Relaxed structures from a DFT study of Ag at the coincidence interface of Rh(111) with Ti-terminated TiN(111)

They can include metastable forms and reference structures, such as a clean host or a free molecule. Learned potentials proposed many of the starting structures, and made any amorphous part.

A periodic cell (AgN39Rh95Ti52), relaxed in r2SCAN with the first 42 atoms held:
187
Lattice="10.7495 0 0 -5.3747 9.3093 0 5.3747 -3.1031 22.6404" pbc="T T T"
N -0.007 6.211 18.443
N 8.236 -2.382 18.465
N 11.131 -1.672 18.489
N 14.062 -0.972 18.465
N 6.213 -0.243 18.474
N 9.096 0.505 18.489
N 11.999 1.18 18.489
N 4.157 1.887 18.52
N 7.029 2.67 18.52
N 9.928 3.368 18.465
N 2.043 4.051 18.474
N 4.915 4.766 18.52
N 7.847 5.515 18.474
Ti 10.742 0.004 19.644
Ti 12.8 -2.107 19.669
Ti 4.987 -1.451 19.657
Ti 7.885 -0.723 19.669
Ti 2.906 0.68 19.663
Ti 5.868 1.402 19.665
Ti 8.7 2.19 19.663
Ti 11.541 2.843 19.669
Ti 3.639 3.527 19.665
Ti 6.594 4.395 19.665
Ti 9.505 5.058 19.657
Ti 1.61 5.716 19.657
Ti 4.495 6.453 19.663
Rh 3.951 -0.752 21.787
Rh 6.628 -0.761 21.791
Rh 9.431 -0.79 21.755
Rh 12.085 -0.733 21.755
Rh 8.003 1.464 21.804
Rh 10.709 1.537 21.755
Rh 2.626 1.647 21.804
Rh 9.418 3.81 21.787
Rh 1.387 3.95 21.791
Rh 8.087 6.134 21.791
Rh -0.007 6.211 21.763
Rh 5.473 6.212 21.804
Rh 2.733 6.264 21.787
Rh 5.28 1.582 21.918
Rh 6.732 3.795 21.918
Rh 4.089 3.946 21.918
Rh -0.029 1.543 1.417
Rh 8.063 1.535 1.404
Rh 2.661 1.558 1.411
Rh 5.39 1.553 1.406
Rh -1.39 3.876 1.443
Rh 1.297 3.859 1.435
Rh 4.016 3.867 1.407
Rh 6.706 3.898 1.402
Rh 2.706 6.175 1.442
Rh 5.384 6.223 1.405
Rh -2.692 6.254 1.436
Rh 1.378 8.512 1.434
Rh 4.048 8.52 1.42
Rh -4.034 8.562 1.418
Rh -1.333 8.573 1.442
Rh -0.005 6.209 1.479
Rh 1.339 0.787 3.604
Rh 4.029 0.79 3.608
Rh 6.712 0.777 3.601
Rh 9.396 0.769 3.604
Rh -0.023 3.097 3.615
Rh 2.68 3.102 3.608
Rh 5.371 3.103 3.601
Rh 8.043 3.101 3.61
Rh -1.36 5.434 3.621
Rh 1.34 5.42 3.623
Rh 4.037 5.414 3.603
Rh 6.714 5.435 3.609
Rh 2.697 7.746 3.612
Rh -2.69 7.774 3.616
Rh 0.003 7.763 3.623
Rh 5.379 7.757 3.607
Rh 2.684 0.003 5.797
Rh 5.383 0.008 5.789
Rh 8.056 0.008 5.771
Rh 10.755 0.007 5.776
Rh 1.336 2.312 5.797
Rh 4.029 2.319 5.8
Rh 6.714 2.331 5.796
Rh 9.397 2.318 5.806
Rh -0.014 4.647 5.787
Rh 2.683 4.635 5.792
Rh 5.361 4.649 5.797
Rh 8.043 4.663 5.792
Rh -1.351 6.99 5.787
Rh 1.359 6.981 5.795
Rh 4.028 6.959 5.775
Rh 6.694 6.995 5.808
Rh -0.002 6.2 7.936
Rh 4.066 -0.756 7.976
Rh 6.702 -0.771 7.959
Rh 12.149 -0.763 8.009
Rh 2.7 1.544 8.004
Rh 5.392 1.56 7.992
Rh 8.031 1.607 8.005
Rh 10.751 1.591 8.003
Rh 1.328 3.839 7.971
Rh 4.026 3.848 7.993
Rh 6.694 3.886 7.994
Rh 9.365 3.898 7.977
Rh 2.663 6.122 7.981
Rh 5.382 6.143 8.004
Rh 8.037 6.234 7.969
Ag 9.415 -0.792 8.059
Rh -1.362 5.503 10.136
Rh 0.084 7.714 10.143
Rh 1.281 5.355 10.152
Rh 6.792 0.736 10.261
Rh 1.298 0.781 10.294
Rh 4.114 0.753 10.267
Rh 2.637 3.038 10.268
Rh -0.107 3.097 10.255
Rh 5.375 3.094 10.295
Rh 8.028 3.167 10.272
Rh 3.994 5.365 10.262
Rh 6.712 5.491 10.269
Rh 2.727 7.639 10.323
Rh -2.632 7.837 10.255
Rh 9.393 0.747 10.36
Rh 5.432 7.757 10.37
Ti 4.866 -1.386 12.393
Ti 7.832 -0.668 12.409
Ti 10.739 0.002 12.425
Ti 2.849 0.737 12.383
Ti 5.751 1.462 12.397
Ti 8.692 2.114 12.397
Ti 0.865 2.873 12.396
Ti 3.75 3.606 12.398
Ti 6.605 4.263 12.402
Ti 9.512 4.932 12.396
Ti 1.713 5.8 12.403
Ti 4.56 6.475 12.407
Ti 7.403 7.134 12.401
N 0.441 4.556 13.54
N -1.671 6.653 13.537
N 1.2 7.437 13.546
N 9.485 -1.169 13.582
N 12.389 -0.492 13.572
N 4.521 0.258 13.584
N 7.422 0.986 13.598
N 10.357 1.686 13.575
N 2.499 2.395 13.593
N 5.366 3.109 13.613
N 8.261 3.808 13.585
N 3.312 5.269 13.587
N 6.179 5.953 13.593
Ti -0.014 6.215 14.747
Ti 11.145 -1.671 14.799
Ti 3.29 -0.957 14.773
Ti 6.184 -0.221 14.776
Ti 9.089 0.499 14.799
Ti 11.995 1.195 14.794
Ti 4.133 1.911 14.783
Ti 7.022 2.643 14.788
Ti 9.928 3.348 14.777
Ti 2.069 4.069 14.771
Ti 4.943 4.776 14.789
Ti 7.841 5.488 14.774
Ti 2.881 6.943 14.783
N 12.803 -2.151 16.026
N 4.95 -1.428 16.015
N 7.842 -0.699 16.029
N 10.743 0.007 16.032
N 2.892 0.713 16.034
N 5.782 1.443 16.046
N 8.681 2.165 16.036
N 11.58 2.87 16.026
N 3.714 3.582 16.046
N 6.603 4.304 16.046
N 9.504 5.019 16.016
N 1.643 5.738 16.016
N 4.528 6.451 16.037
Ti 6.601 -1.898 17.275
Ti 9.491 -1.18 17.269
Ti 12.395 -0.486 17.268
Ti 4.546 0.237 17.286
Ti 7.445 0.971 17.286
Ti 10.34 1.683 17.269
Ti 2.477 2.379 17.284
Ti 5.368 3.108 17.315
Ti 8.265 3.835 17.286
Ti 0.415 4.543 17.274
Ti 3.29 5.254 17.288
Ti 6.182 5.975 17.285
Ti 9.086 6.68 17.273

A periodic cell (AgN39Rh95Ti52), relaxed in r2SCAN with the first 42 atoms held:
187
Lattice="10.7495 0 0 -5.3747 9.3093 0 5.3747 -3.1031 22.6404" pbc="T T T"
N -0.007 6.211 18.443
N 8.236 -2.382 18.465
N 11.131 -1.672 18.489
N 14.062 -0.972 18.465
N 6.213 -0.243 18.474
N 9.096 0.505 18.489
N 11.999 1.18 18.489
N 4.157 1.887 18.52
N 7.029 2.67 18.52
N 9.928 3.368 18.465
N 2.043 4.051 18.474
N 4.915 4.766 18.52
N 7.847 5.515 18.474
Ti 10.742 0.004 19.644
Ti 12.8 -2.107 19.669
Ti 4.987 -1.451 19.657
Ti 7.885 -0.723 19.669
Ti 2.906 0.68 19.663
Ti 5.868 1.402 19.665
Ti 8.7 2.19 19.663
Ti 11.541 2.843 19.669
Ti 3.639 3.527 19.665
Ti 6.594 4.395 19.665
Ti 9.505 5.058 19.657
Ti 1.61 5.716 19.657
Ti 4.495 6.453 19.663
Rh 3.951 -0.752 21.787
Rh 6.628 -0.761 21.791
Rh 9.431 -0.79 21.755
Rh 12.085 -0.733 21.755
Rh 8.003 1.464 21.804
Rh 10.709 1.537 21.755
Rh 2.626 1.647 21.804
Rh 9.418 3.81 21.787
Rh 1.387 3.95 21.791
Rh 8.087 6.134 21.791
Rh -0.007 6.211 21.763
Rh 5.473 6.212 21.804
Rh 2.733 6.264 21.787
Rh 5.28 1.582 21.918
Rh 6.732 3.795 21.918
Rh 4.089 3.946 21.918
Rh -0.03 1.544 1.418
Rh 8.063 1.535 1.404
Rh 2.661 1.561 1.408
Rh 5.388 1.555 1.401
Rh -1.388 3.877 1.447
Rh 1.298 3.862 1.435
Rh 4.015 3.868 1.401
Rh 6.702 3.898 1.407
Rh 2.706 6.178 1.444
Rh 5.382 6.227 1.407
Rh -2.692 6.258 1.438
Rh 1.378 8.515 1.437
Rh 4.047 8.523 1.42
Rh -4.035 8.566 1.419
Rh -1.332 8.576 1.441
Rh -0.004 6.212 1.478
Rh 1.334 0.788 3.606
Rh 4.03 0.796 3.605
Rh 6.715 0.778 3.608
Rh 9.395 0.773 3.61
Rh -0.027 3.103 3.61
Rh 2.68 3.107 3.604
Rh 5.373 3.111 3.594
Rh 8.04 3.103 3.609
Rh -1.361 5.439 3.621
Rh 1.343 5.426 3.624
Rh 4.035 5.427 3.611
Rh 6.711 5.44 3.607
Rh -2.691 7.775 3.61
Rh 0.005 7.772 3.623
Rh 2.696 7.752 3.615
Rh 5.375 7.764 3.61
Rh 2.683 -0.005 5.773
Rh 5.376 0.019 5.801
Rh 8.07 0.009 5.798
Rh 10.75 0.011 5.813
Rh 1.32 2.33 5.773
Rh 4.041 2.334 5.775
Rh 6.715 2.342 5.798
Rh 9.394 2.337 5.798
Rh 2.679 4.634 5.802
Rh -0.019 4.652 5.785
Rh 5.363 4.658 5.795
Rh 8.04 4.671 5.795
Rh -1.355 6.997 5.784
Rh 1.35 6.985 5.787
Rh 4.026 6.985 5.801
Rh 6.703 6.996 5.795
Rh -0.005 6.208 7.934
Rh 4.094 -0.795 7.969
Rh 6.756 -0.765 7.973
Rh 9.405 -0.788 8.011
Rh 12.059 -0.802 8.005
Rh 5.433 1.563 7.998
Rh 8.048 1.578 8.007
Rh 10.676 1.561 8.009
Rh 1.296 3.887 7.967
Rh 4.046 3.896 7.986
Rh 6.69 3.897 7.992
Rh 9.357 3.907 7.978
Rh 2.68 6.166 7.98
Rh 5.357 6.194 8.007
Rh 8.034 6.246 7.968
Ag 2.689 1.535 8.057
Rh 1.276 5.384 10.144
Rh -1.368 5.533 10.145
Rh 0.084 7.741 10.142
Rh -2.647 7.875 10.245
Rh 9.398 0.747 10.304
Rh 4.141 0.766 10.332
Rh 6.794 0.767 10.277
Rh -0.1 3.111 10.25
Rh 2.631 3.062 10.335
Rh 5.366 3.109 10.291
Rh 8.028 3.192 10.266
Rh 3.978 5.373 10.27
Rh 6.696 5.513 10.271
Rh 2.734 7.677 10.251
Rh 5.394 7.784 10.305
Rh 1.285 0.802 10.355
Ti 4.867 -1.387 12.394
Ti 7.829 -0.672 12.398
Ti 10.746 0.006 12.418
Ti 2.848 0.735 12.399
Ti 5.748 1.457 12.412
Ti 8.68 2.115 12.387
Ti 0.86 2.862 12.41
Ti 3.751 3.604 12.412
Ti 6.604 4.262 12.4
Ti 9.515 4.924 12.39
Ti 1.72 5.791 12.395
Ti 4.57 6.475 12.391
Ti 7.413 7.129 12.391
N 0.444 4.553 13.541
N -1.669 6.65 13.537
N 1.203 7.431 13.539
N 9.485 -1.173 13.57
N 12.388 -0.498 13.575
N 4.523 0.253 13.595
N 7.423 0.979 13.597
N 10.35 1.68 13.573
N 2.497 2.393 13.604
N 5.37 3.107 13.62
N 8.261 3.803 13.584
N 3.316 5.268 13.587
N 6.183 5.951 13.592
Ti -0.01 6.211 14.742
Ti 11.144 -1.674 14.792
Ti 3.289 -0.961 14.777
Ti 6.189 -0.229 14.777
Ti 9.089 0.496 14.791
Ti 11.992 1.19 14.798
Ti 4.133 1.909 14.793
Ti 7.023 2.639 14.788
Ti 9.926 3.345 14.777
Ti 2.068 4.067 14.778
Ti 4.947 4.776 14.788
Ti 7.844 5.485 14.771
Ti 2.883 6.941 14.776
N 12.802 -2.154 16.025
N 4.952 -1.431 16.015
N 7.844 -0.701 16.026
N 10.741 0.003 16.032
N 2.892 0.71 16.038
N 5.785 1.439 16.047
N 8.682 2.162 16.035
N 11.579 2.868 16.027
N 3.715 3.583 16.048
N 6.605 4.302 16.046
N 9.505 5.017 16.014
N 1.644 5.738 16.015
N 4.529 6.45 16.035
Ti 6.601 -1.899 17.273
Ti 9.491 -1.181 17.267
Ti 12.395 -0.487 17.268
Ti 4.547 0.236 17.288
Ti 7.445 0.97 17.285
Ti 10.34 1.682 17.268
Ti 2.477 2.378 17.286
Ti 5.369 3.108 17.317
Ti 8.265 3.834 17.286
Ti 0.415 4.542 17.273
Ti 3.291 5.253 17.288
Ti 6.181 5.975 17.284
Ti 9.086 6.679 17.272

A periodic cell (AgN39Rh95Ti52), relaxed in r2SCAN with the first 42 atoms held:
187
Lattice="10.7495 0 0 -5.3747 9.3093 0 5.3747 -3.1031 22.6404" pbc="T T T"
N -0.007 6.211 18.443
N 8.236 -2.382 18.465
N 11.131 -1.672 18.489
N 14.062 -0.972 18.465
N 6.213 -0.243 18.474
N 9.096 0.505 18.489
N 11.999 1.18 18.489
N 4.157 1.887 18.52
N 7.029 2.67 18.52
N 9.928 3.368 18.465
N 2.043 4.051 18.474
N 4.915 4.766 18.52
N 7.847 5.515 18.474
Ti 10.742 0.004 19.644
Ti 12.8 -2.107 19.669
Ti 4.987 -1.451 19.657
Ti 7.885 -0.723 19.669
Ti 2.906 0.68 19.663
Ti 5.868 1.402 19.665
Ti 8.7 2.19 19.663
Ti 11.541 2.843 19.669
Ti 3.639 3.527 19.665
Ti 6.594 4.395 19.665
Ti 9.505 5.058 19.657
Ti 1.61 5.716 19.657
Ti 4.495 6.453 19.663
Rh 3.951 -0.752 21.787
Rh 6.628 -0.761 21.791
Rh 9.431 -0.79 21.755
Rh 12.085 -0.733 21.755
Rh 8.003 1.464 21.804
Rh 10.709 1.537 21.755
Rh 2.626 1.647 21.804
Rh 9.418 3.81 21.787
Rh 1.387 3.95 21.791
Rh 8.087 6.134 21.791
Rh -0.007 6.211 21.763
Rh 5.473 6.212 21.804
Rh 2.733 6.264 21.787
Rh 5.28 1.582 21.918
Rh 6.732 3.795 21.918
Rh 4.089 3.946 21.918
Rh -0.031 1.545 1.418
Rh 8.061 1.537 1.404
Rh 2.659 1.562 1.406
Rh 5.386 1.558 1.405
Rh -1.394 3.878 1.444
Rh 1.299 3.861 1.441
Rh 4.014 3.869 1.402
Rh 6.702 3.903 1.401
Rh 2.706 6.18 1.443
Rh 5.381 6.228 1.408
Rh -2.696 6.259 1.434
Rh 1.378 8.516 1.434
Rh 4.046 8.524 1.421
Rh -4.037 8.567 1.42
Rh -1.336 8.578 1.441
Rh -0.006 6.216 1.48
Rh 1.33 0.789 3.61
Rh 4.027 0.797 3.605
Rh 6.713 0.781 3.604
Rh 9.393 0.775 3.61
Rh -0.026 3.103 3.614
Rh 2.672 3.111 3.602
Rh 5.367 3.111 3.599
Rh 8.044 3.11 3.603
Rh -1.364 5.441 3.62
Rh 1.338 5.427 3.62
Rh 4.035 5.429 3.612
Rh 6.708 5.443 3.608
Rh -2.696 7.784 3.615
Rh 0 7.767 3.616
Rh 2.696 7.755 3.617
Rh 5.375 7.766 3.61
Rh 2.686 0.016 5.805
Rh 5.378 0.001 5.769
Rh 8.06 0.018 5.804
Rh 10.74 0.008 5.807
Rh 1.329 2.325 5.796
Rh 4.011 2.338 5.773
Rh 6.724 2.347 5.775
Rh 9.393 2.34 5.801
Rh 2.672 4.646 5.791
Rh -0.018 4.655 5.788
Rh 5.356 4.653 5.806
Rh 8.04 4.672 5.79
Rh -1.355 7 5.784
Rh 1.343 6.985 5.783
Rh 4.023 6.988 5.802
Rh 6.697 7.001 5.798
Rh -0.009 6.217 7.932
Rh 4.028 -0.786 7.968
Rh 6.773 -0.804 7.968
Rh 9.408 -0.781 8.013
Rh 12.092 -0.753 8.011
Rh 2.65 1.557 8.001
Ag 5.394 1.567 8.043
Rh 8.099 1.571 8.008
Rh 10.727 1.563 8.013
Rh 1.315 3.855 7.969
Rh 3.997 3.903 7.988
Rh 9.355 3.911 7.976
Rh 6.709 3.95 7.988
Rh 2.677 6.173 7.978
Rh 5.349 6.204 8.01
Rh 8.028 6.247 7.97
Rh 1.268 5.386 10.143
Rh -1.372 5.533 10.145
Rh 0.067 7.755 10.125
Rh 9.406 0.747 10.306
Rh 1.306 0.81 10.311
Rh 4.101 0.783 10.323
Rh 6.798 0.751 10.332
Rh -0.112 3.116 10.255
Rh 2.634 3.066 10.258
Rh 8.019 3.185 10.258
Rh 3.972 5.381 10.271
Rh 6.692 5.513 10.278
Rh 2.731 7.677 10.257
Rh 5.398 7.788 10.303
Rh -2.654 7.863 10.257
Rh 5.369 3.124 10.352
Ti 4.872 -1.393 12.393
Ti 7.832 -0.668 12.402
Ti 10.742 0.003 12.417
Ti 2.852 0.724 12.397
Ti 5.749 1.461 12.417
Ti 8.681 2.115 12.39
Ti 0.864 2.864 12.394
Ti 3.751 3.602 12.409
Ti 6.604 4.261 12.409
Ti 9.515 4.925 12.392
Ti 1.723 5.789 12.395
Ti 4.571 6.473 12.393
Ti 7.413 7.127 12.397
N 0.446 4.551 13.538
N -1.668 6.649 13.539
N 1.206 7.431 13.538
N 9.488 -1.172 13.572
N 12.388 -0.499 13.573
N 4.524 0.248 13.592
N 7.425 0.98 13.603
N 10.353 1.681 13.569
N 2.499 2.389 13.593
N 5.366 3.109 13.625
N 8.264 3.803 13.585
N 3.318 5.267 13.587
N 6.183 5.951 13.597
Ti -0.008 6.21 14.743
Ti 11.144 -1.674 14.793
Ti 3.29 -0.963 14.778
Ti 6.188 -0.228 14.777
Ti 9.091 0.496 14.796
Ti 11.992 1.191 14.794
Ti 4.132 1.906 14.792
Ti 7.024 2.64 14.791
Ti 9.928 3.342 14.774
Ti 2.07 4.064 14.773
Ti 4.945 4.776 14.791
Ti 7.846 5.484 14.774
Ti 2.884 6.939 14.775
N 12.803 -2.154 16.026
N 4.952 -1.432 16.015
N 7.845 -0.702 16.027
N 10.743 0.004 16.031
N 2.891 0.709 16.037
N 5.784 1.439 16.049
N 8.683 2.162 16.036
N 11.581 2.868 16.025
N 3.714 3.582 16.047
N 6.605 4.303 16.048
N 9.506 5.016 16.014
N 1.645 5.736 16.014
N 4.529 6.451 16.037
Ti 6.602 -1.9 17.274
Ti 9.491 -1.182 17.268
Ti 12.395 -0.486 17.267
Ti 4.547 0.235 17.288
Ti 7.445 0.97 17.286
Ti 10.341 1.682 17.268
Ti 2.477 2.378 17.285
Ti 5.368 3.108 17.317
Ti 8.265 3.834 17.287
Ti 0.415 4.543 17.272
Ti 3.291 5.254 17.288
Ti 6.182 5.975 17.285
Ti 9.087 6.679 17.273

A periodic cell (AgN39Rh95Ti52), relaxed in r2SCAN with the first 42 atoms held:
187
Lattice="10.7495 0 0 -5.3747 9.3093 0 5.3747 -3.1031 22.6404" pbc="T T T"
N -0.007 6.211 18.443
N 8.236 -2.382 18.465
N 11.131 -1.672 18.489
N 14.062 -0.972 18.465
N 6.213 -0.243 18.474
N 9.096 0.505 18.489
N 11.999 1.18 18.489
N 4.157 1.887 18.52
N 7.029 2.67 18.52
N 9.928 3.368 18.465
N 2.043 4.051 18.474
N 4.915 4.766 18.52
N 7.847 5.515 18.474
Ti 10.742 0.004 19.644
Ti 12.8 -2.107 19.669
Ti 4.987 -1.451 19.657
Ti 7.885 -0.723 19.669
Ti 2.906 0.68 19.663
Ti 5.868 1.402 19.665
Ti 8.7 2.19 19.663
Ti 11.541 2.843 19.669
Ti 3.639 3.527 19.665
Ti 6.594 4.395 19.665
Ti 9.505 5.058 19.657
Ti 1.61 5.716 19.657
Ti 4.495 6.453 19.663
Rh 3.951 -0.752 21.787
Rh 6.628 -0.761 21.791
Rh 9.431 -0.79 21.755
Rh 12.085 -0.733 21.755
Rh 8.003 1.464 21.804
Rh 10.709 1.537 21.755
Rh 2.626 1.647 21.804
Rh 9.418 3.81 21.787
Rh 1.387 3.95 21.791
Rh 8.087 6.134 21.791
Rh -0.007 6.211 21.763
Rh 5.473 6.212 21.804
Rh 2.733 6.264 21.787
Rh 5.28 1.582 21.918
Rh 6.732 3.795 21.918
Rh 4.089 3.946 21.918
Rh -0.02 1.541 1.425
Rh 8.068 1.532 1.409
Rh 2.669 1.56 1.407
Rh 5.394 1.555 1.402
Rh -1.383 3.877 1.446
Rh 1.305 3.859 1.436
Rh 4.021 3.865 1.404
Rh 6.709 3.898 1.403
Rh 2.712 6.176 1.444
Rh 5.388 6.224 1.407
Rh -2.688 6.254 1.434
Rh 1.385 8.512 1.435
Rh 4.055 8.519 1.419
Rh -4.028 8.562 1.419
Rh -1.326 8.575 1.444
Rh 0.001 6.209 1.478
Rh 1.342 0.786 3.606
Rh 4.042 0.792 3.608
Rh 6.732 0.778 3.6
Rh 9.406 0.768 3.611
Rh -0.012 3.096 3.615
Rh 2.692 3.103 3.61
Rh 5.378 3.105 3.604
Rh 8.05 3.099 3.61
Rh -1.351 5.428 3.616
Rh 1.353 5.422 3.624
Rh 4.046 5.421 3.61
Rh 6.719 5.435 3.607
Rh 2.707 7.746 3.618
Rh -2.68 7.775 3.611
Rh 0.015 7.767 3.621
Rh 5.387 7.758 3.61
Rh 2.681 0.009 5.772
Rh 5.413 0.015 5.771
Rh 8.082 0.006 5.801
Rh 10.756 0.001 5.805
Rh 1.344 2.313 5.796
Rh 4.041 2.311 5.81
Rh 6.729 2.332 5.799
Rh 9.409 2.328 5.801
Rh -0.003 4.646 5.783
Rh 2.694 4.638 5.794
Rh 5.372 4.655 5.799
Rh 8.055 4.663 5.79
Rh -1.336 6.973 5.761
Rh 1.357 6.986 5.797
Rh 4.042 6.977 5.801
Rh 6.723 6.996 5.804
Rh 0.046 6.165 7.938
Ag 4.077 -0.765 8.016
Rh 6.815 -0.773 7.983
Rh 9.428 -0.789 8.012
Rh 12.069 -0.766 8.007
Rh 2.688 1.582 8.002
Rh 5.426 1.603 7.998
Rh 8.066 1.571 8.004
Rh 10.739 1.551 8.009
Rh 1.337 3.838 7.965
Rh 4.04 3.85 7.995
Rh 6.709 3.892 7.994
Rh 9.378 3.901 7.972
Rh 2.706 6.163 7.979
Rh 5.373 6.19 8.01
Rh 8.024 6.193 7.965
Rh 1.323 5.356 10.136
Rh -1.331 5.528 10.13
Rh -0.083 3.105 10.248
Rh 0.149 7.716 10.219
Rh 9.429 0.742 10.303
Rh 1.34 0.79 10.296
Rh 4.147 0.768 10.335
Rh 6.811 0.769 10.266
Rh 2.658 3.05 10.267
Rh 5.396 3.108 10.302
Rh 8.053 3.188 10.264
Rh 4.016 5.368 10.265
Rh 6.73 5.508 10.275
Rh 2.782 7.667 10.26
Rh -2.61 7.844 10.298
Rh 5.433 7.776 10.315
Ti 4.855 -1.384 12.408
Ti 7.814 -0.67 12.394
Ti 10.731 0.004 12.416
Ti 2.843 0.733 12.402
Ti 5.745 1.46 12.413
Ti 8.676 2.115 12.384
Ti 0.86 2.869 12.393
Ti 3.747 3.607 12.4
Ti 6.599 4.265 12.403
Ti 9.499 4.93 12.389
Ti 1.7 5.803 12.394
Ti 4.557 6.477 12.397
Ti 7.398 7.14 12.402
N 0.433 4.556 13.533
N -1.681 6.65 13.545
N 9.477 -1.168 13.57
N 12.38 -0.491 13.577
N 4.515 0.259 13.601
N 7.418 0.981 13.596
N 10.348 1.684 13.567
N 2.494 2.397 13.595
N 5.36 3.109 13.617
N 8.255 3.804 13.583
N 3.305 5.272 13.579
N 6.173 5.952 13.596
N 1.195 7.436 13.552
Ti -0.018 6.211 14.746
Ti 11.138 -1.671 14.795
Ti 3.283 -0.959 14.782
Ti 6.184 -0.224 14.78
Ti 9.083 0.498 14.79
Ti 11.987 1.194 14.795
Ti 4.127 1.913 14.792
Ti 7.019 2.641 14.787
Ti 9.922 3.346 14.77
Ti 2.062 4.071 14.769
Ti 4.937 4.776 14.787
Ti 7.836 5.484 14.777
Ti 2.88 6.942 14.78
N 12.798 -2.153 16.027
N 4.947 -1.429 16.018
N 7.841 -0.7 16.027
N 10.738 0.006 16.03
N 2.887 0.713 16.038
N 5.78 1.442 16.048
N 8.679 2.164 16.034
N 11.576 2.871 16.024
N 3.709 3.585 16.047
N 6.599 4.302 16.046
N 9.501 5.017 16.014
N 1.641 5.738 16.014
N 4.525 6.451 16.036
Ti 6.599 -1.899 17.274
Ti 9.489 -1.18 17.268
Ti 12.393 -0.485 17.268
Ti 4.546 0.236 17.288
Ti 7.444 0.971 17.286
Ti 10.339 1.683 17.267
Ti 2.475 2.379 17.285
Ti 5.368 3.109 17.317
Ti 8.264 3.834 17.286
Ti 0.414 4.542 17.272
Ti 3.289 5.254 17.288
Ti 6.179 5.976 17.284
Ti 9.084 6.68 17.274
